Simulation summary

We ran DFT-LDA on Ti<sub>8</sub>Si<sub>5</sub>Ge<sub>3</sub> (Pm, #6) (remark: doubtful: it includes the strain energy of another functional's geometry) and found that its formation energy per atom is -0.59 eV atom⁻¹.

When FeTe2 (P-3m1) is calculated with rev-vdW-DF2, the formation energy per atom is -0.09 eV atom⁻¹. In the lab, FeTe2 (Pnnm) shows a formation enthalpy of -17.2 kcal/mol (298 K).